Calculated properties

Pd2CuIn [P4/mmm] | GGA-PBEsol | elastic stiffness coefficient c13: 137.5 GPa | elastic stiffness coefficient c33: 215.3 GPa | elastic stiffness coefficient c44: 87.10 GPa | Poisson's ratio from the Hill-averaged bulk and shear moduli: 0.325 | longitudinal wave speed cL in a polycrystal: 4.784 km/s | aggregate shear-wave velocity VS: 2.436 km/s
Pd2ZnAl [P4/mmm] | HSE | elastic stiffness coefficient c13: 142.8 GPa | elastic stiffness coefficient c33: 158.4 GPa | elastic stiffness coefficient c44: 82.45 GPa | Poisson's ratio from the Hill-averaged bulk and shear moduli: 0.384
Ti2SiN [R3m] | GGA-PBEsol | elastic stiffness coefficient c13: 124.8 GPa | elastic stiffness coefficient c33: 386.1 GPa | elastic stiffness coefficient c44: 148.7 GPa | isotropically averaged Drude plasma energy: 4.791 eV | Drude ħω_p (ab-plane component): 5.673 eV | free-carrier plasma energy in the c direction: 2.121 eV
HgSbAs [R3m] | GGA-PBEsol | elastic stiffness coefficient c13: 16.46 GPa | elastic stiffness coefficient c33: 33.22 GPa | elastic stiffness coefficient c44: 12.03 GPa | Poisson's ratio from the Hill-averaged bulk and shear moduli: 0.297 | longitudinal wave speed cL in a polycrystal: 2.341 km/s | aggregate shear-wave velocity VS: 1.258 km/s
CsLiZrF6 [P312] | HSE | elastic stiffness coefficient c13: 12.99 GPa | elastic stiffness coefficient c33: 34.00 GPa | elastic stiffness coefficient c44: 9.49 GPa | Poisson's ratio from the Hill-averaged bulk and shear moduli: 0.310 | longitudinal wave speed cL in a polycrystal: 3.259 km/s | aggregate shear-wave velocity VS: 1.709 km/s
MgPt2Al [I4/mmm] | GGA-PBEsol | elastic stiffness coefficient c13: 146.8 GPa | elastic stiffness coefficient c33: 220.8 GPa | elastic stiffness coefficient c44: 91.52 GPa | isotropically averaged Drude plasma energy: 7.033 eV | Drude ħω_p (ab-plane component): 5.647 eV | free-carrier plasma energy in the c direction: 9.198 eV
CdZn6Se7 [R3m] | GGA-PBEsol | elastic stiffness coefficient c13: 38.80 GPa | elastic stiffness coefficient c33: 114.4 GPa | elastic stiffness coefficient c44: 22.26 GPa | Poisson's ratio from the Hill-averaged bulk and shear moduli: 0.318 | longitudinal wave speed cL in a polycrystal: 4.229 km/s | aggregate shear-wave velocity VS: 2.186 km/s
Rb2TeO4 [I4/mmm] | GGA-PBEsol | elastic stiffness coefficient c13: 22.09 GPa | elastic stiffness coefficient c33: 73.20 GPa | elastic stiffness coefficient c44: 15.81 GPa | Poisson's ratio from the Hill-averaged bulk and shear moduli: 0.248 | longitudinal wave speed cL in a polycrystal: 4.468 km/s | aggregate shear-wave velocity VS: 2.585 km/s
Y2ZrZn [P4mm] | GGA-PBEsol | elastic stiffness coefficient c13: 48.13 GPa | elastic stiffness coefficient c33: 84.81 GPa | elastic stiffness coefficient c44: 41.24 GPa | isotropically averaged Drude plasma energy: 3.196 eV | Drude ħω_p (ab-plane component): 3.437 eV | free-carrier plasma energy in the c direction: 2.649 eV
W2RuNi [I4/mmm] | GGA-PBEsol | elastic stiffness coefficient c13: 221.2 GPa | elastic stiffness coefficient c33: 483.6 GPa | elastic stiffness coefficient c44: 180.3 GPa | isotropically averaged Drude plasma energy: 6.309 eV | Drude ħω_p (ab-plane component): 6.602 eV | free-carrier plasma energy in the c direction: 5.677 eV
ScTlGeI6 [P312] | GGA-PBEsol | elastic stiffness coefficient c13: 11.27 GPa | elastic stiffness coefficient c33: 14.72 GPa | elastic stiffness coefficient c44: 7.73 GPa | Poisson's ratio from the Hill-averaged bulk and shear moduli: 0.324 | longitudinal wave speed cL in a polycrystal: 2.178 km/s | aggregate shear-wave velocity VS: 1.111 km/s
Ag2CdSnBr6 [R3] | GGA-PBEsol | elastic stiffness coefficient c13: 34.40 GPa | elastic stiffness coefficient c33: 48.68 GPa | elastic stiffness coefficient c44: 7.99 GPa | Poisson's ratio from the Hill-averaged bulk and shear moduli: 0.414 | longitudinal wave speed cL in a polycrystal: 2.969 km/s | aggregate shear-wave velocity VS: 1.135 km/s
Ga2AlP2Sb [I-4m2] | GGA-PBEsol | elastic stiffness coefficient c13: 52.81 GPa | elastic stiffness coefficient c33: 106.5 GPa | elastic stiffness coefficient c44: 50.53 GPa | Poisson's ratio from the Hill-averaged bulk and shear moduli: 0.261 | Vickers hardness HV from an empirical formula: 6.185 GPa | longitudinal wave speed cL in a polycrystal: 5.459 km/s
YTiRu2 [P4/mmm] | GGA-PBEsol | elastic stiffness coefficient c13: 109.6 GPa | elastic stiffness coefficient c33: 270.4 GPa | elastic stiffness coefficient c44: 53.56 GPa | isotropically averaged Drude plasma energy: 5.630 eV | Drude ħω_p (ab-plane component): 5.761 eV | free-carrier plasma energy in the c direction: 5.358 eV
Fe3Sn2Pb [P-6m2] | GGA-PBEsol | elastic stiffness coefficient c13: 40.34 GPa | elastic stiffness coefficient c33: 185.2 GPa | elastic stiffness coefficient c44: 46.98 GPa | largest atomic spin magnetic moment: 2.000 μ_B | Poisson's ratio from the Hill-averaged bulk and shear moduli: 0.271 | longitudinal wave speed cL in a polycrystal: 4.218 km/s
Hf2CN4 [P-3m1] | GGA-PBEsol | elastic stiffness coefficient c13: 115.3 GPa | elastic stiffness coefficient c33: 338.7 GPa | elastic stiffness coefficient c44: 16.10 GPa | Poisson's ratio from the Hill-averaged bulk and shear moduli: 0.412 | longitudinal wave speed cL in a polycrystal: 5.171 km/s | aggregate shear-wave velocity VS: 2.000 km/s
InGa4P2As3 [R3m] | GGA-PBEsol | elastic stiffness coefficient c13: 35.44 GPa | elastic stiffness coefficient c33: 146.0 GPa | elastic stiffness coefficient c44: 36.70 GPa | Poisson's ratio from the Hill-averaged bulk and shear moduli: 0.254 | Vickers hardness HV from an empirical formula: 6.302 GPa | longitudinal wave speed cL in a polycrystal: 5.041 km/s
SrMgLaIn [P4mm] | GGA-PBEsol | elastic stiffness coefficient c13: 29.11 GPa | elastic stiffness coefficient c33: 40.83 GPa | elastic stiffness coefficient c44: 28.19 GPa | isotropically averaged Drude plasma energy: 2.668 eV | Drude ħω_p (ab-plane component): 2.642 eV | free-carrier plasma energy in the c direction: 2.721 eV
MgZn5O6 [P-3m1] | GGA-PBEsol | elastic stiffness coefficient c13: 120.0 GPa | elastic stiffness coefficient c33: 306.2 GPa | elastic stiffness coefficient c44: 64.39 GPa | Poisson's ratio from the Hill-averaged bulk and shear moduli: 0.321 | longitudinal wave speed cL in a polycrystal: 6.610 km/s | aggregate shear-wave velocity VS: 3.397 km/s
ZnSiN2 [I-42d] | GGA-PBEsol | elastic stiffness coefficient c13: 169.2 GPa | elastic stiffness coefficient c33: 304.0 GPa | elastic stiffness coefficient c44: 171.4 GPa | Poisson's ratio from the Hill-averaged bulk and shear moduli: 0.262 | longitudinal wave speed cL in a polycrystal: 8.689 km/s | aggregate shear-wave velocity VS: 4.934 km/s
CdZn7S6Se2 [P3m1] | GGA-PBEsol | elastic stiffness coefficient c13: 44.07 GPa | elastic stiffness coefficient c33: 135.9 GPa | elastic stiffness coefficient c44: 24.89 GPa | Poisson's ratio from the Hill-averaged bulk and shear moduli: 0.318 | longitudinal wave speed cL in a polycrystal: 4.903 km/s | aggregate shear-wave velocity VS: 2.531 km/s
HfIr2Cu [I4/mmm] | GGA-PBEsol | elastic stiffness coefficient c13: 211.2 GPa | elastic stiffness coefficient c33: 311.6 GPa | elastic stiffness coefficient c44: 110.8 GPa | isotropically averaged Drude plasma energy: 5.194 eV | Drude ħω_p (ab-plane component): 5.463 eV | free-carrier plasma energy in the c direction: 4.608 eV
Y2ZnIn [P4/mmm] | GGA-PBEsol | elastic stiffness coefficient c13: 55.40 GPa | elastic stiffness coefficient c33: 90.98 GPa | elastic stiffness coefficient c44: 56.18 GPa | Poisson's ratio from the Hill-averaged bulk and shear moduli: 0.270 | longitudinal wave speed cL in a polycrystal: 4.278 km/s | aggregate shear-wave velocity VS: 2.402 km/s
SrAg2S2 [P-3m1] | HSE | elastic stiffness coefficient c13: 38.07 GPa | elastic stiffness coefficient c33: 92.72 GPa | elastic stiffness coefficient c44: 25.54 GPa | Poisson's ratio from the Hill-averaged bulk and shear moduli: 0.295 | longitudinal wave speed cL in a polycrystal: 4.149 km/s | aggregate shear-wave velocity VS: 2.235 km/s
K2AlH5 [P4/mmm] | DFT-LDA | elastic stiffness coefficient c13: 13.89 GPa | elastic stiffness coefficient c33: 76.97 GPa | elastic stiffness coefficient c44: 21.03 GPa | Poisson's ratio from the Hill-averaged bulk and shear moduli: 0.205 | longitudinal wave speed cL in a polycrystal: 5.526 km/s | aggregate shear-wave velocity VS: 3.366 km/s
CsInI2 [R-3m] | DFT-LDA | elastic stiffness coefficient c13: 16.13 GPa | elastic stiffness coefficient c33: 21.42 GPa | elastic stiffness coefficient c44: 14.27 GPa | Poisson's ratio from the Hill-averaged bulk and shear moduli: 0.337 | longitudinal wave speed cL in a polycrystal: 2.369 km/s | aggregate shear-wave velocity VS: 1.175 km/s
LaNiCuGa [R3m] | HSE03 | elastic stiffness coefficient c13: 49.27 GPa | elastic stiffness coefficient c33: 106.3 GPa | elastic stiffness coefficient c44: 25.98 GPa | Poisson's ratio from the Hill-averaged bulk and shear moduli: 0.321 | longitudinal wave speed cL in a polycrystal: 4.152 km/s | aggregate shear-wave velocity VS: 2.130 km/s
LaPdAs2 [R-3m] | r²SCAN (remark: doubtful: it relaxed to a cell whose proportions differ from the given one's by over 8%) | elastic stiffness coefficient c13: 74.16 GPa | elastic stiffness coefficient c33: 99.29 GPa | elastic stiffness coefficient c44: 1.47 GPa | isotropically averaged Drude plasma energy: 4.787 eV | Drude ħω_p (ab-plane component): 5.105 eV | free-carrier plasma energy in the c direction: 4.079 eV
TiIrRhIn [I-4m2] | GGA-PBEsol | elastic stiffness coefficient c13: 177.3 GPa | elastic stiffness coefficient c33: 314.2 GPa | elastic stiffness coefficient c44: 106.8 GPa | Poisson's ratio from the Hill-averaged bulk and shear moduli: 0.316 | longitudinal wave speed cL in a polycrystal: 5.218 km/s | aggregate shear-wave velocity VS: 2.708 km/s
CdSb2 [P-3m1] | HSE | elastic stiffness coefficient c13: 30.58 GPa | elastic stiffness coefficient c33: 57.52 GPa | elastic stiffness coefficient c44: 22.52 GPa | Poisson's ratio from the Hill-averaged bulk and shear moduli: 0.292 | longitudinal wave speed cL in a polycrystal: 3.083 km/s | aggregate shear-wave velocity VS: 1.671 km/s
GaAl2P2As [I-4m2] | GGA-PBEsol | elastic stiffness coefficient c13: 60.10 GPa | elastic stiffness coefficient c33: 123.5 GPa | elastic stiffness coefficient c44: 57.91 GPa | Poisson's ratio from the Hill-averaged bulk and shear moduli: 0.264 | Vickers hardness HV from an empirical formula: 6.878 GPa | longitudinal wave speed cL in a polycrystal: 6.446 km/s
Co5Ni [P4/mmm] | GGA-PBEsol | elastic stiffness coefficient c13: 193.6 GPa | elastic stiffness coefficient c33: 340.6 GPa | elastic stiffness coefficient c44: 171.1 GPa | largest atomic spin magnetic moment: 1.673 μ_B | Poisson's ratio from the Hill-averaged bulk and shear moduli: 0.288 | longitudinal wave speed cL in a polycrystal: 6.568 km/s